Computed values

triclinic Cu3Ge5K2O14 (space group P-1, No. 2); r²SCAN+U+rVV10; formation energy: -1.68 eV/atom
cubic ordered Ta0.75Nb0.25(111) (space group Fm-3m, No. 225); r²SCAN+rVV10; surface energy: 3.11 J/m2
Mg2Hg2TeSe3 (space group C2); HSEsol, of the electrons alone, at long wavelengths; birefringence: 0.027; refractive index: 2.558
trigonal lithium hexafluorozirconate; HSE06 hybrid DFT; calculated band gap: 8.97 eV
monoclinic DyP2Pd8 (space group C2/m, No. 12); r2SCAN meta-GGA; density: 10.24 g/cm³; energy above competing phases: 45 meV/atom; states at Fermi level: 0.40 per eV per atom
trigonal N2STh2 (space group P-3m1, No. 164); r²SCANh; calculated band gap: 2.37 eV
hexagonal InOSc2(10-12) (space group P63/mmc, No. 194); r2SCAN meta-GGA; work function: 3.18 eV
monoclinic ruthenium monophosphide (space group P21/c, No. 14); r²SCAN, harmonic; lowest optical phonon at Γ (negative if imaginary) by r2SCAN: 80 cm⁻¹; highest phonon at Γ without the LO shift by r2SCAN: 474 cm⁻¹; lowest phonon among the waves that double the cell (negative if imaginary) by r2SCAN: 59 cm⁻¹; most imaginary phonon (negative, or 0 if there is none) by r2SCAN: 0 cm⁻¹; top of the phonon spectrum by r2SCAN: 479 cm⁻¹; mean phonon frequency by r2SCAN: 255 cm⁻¹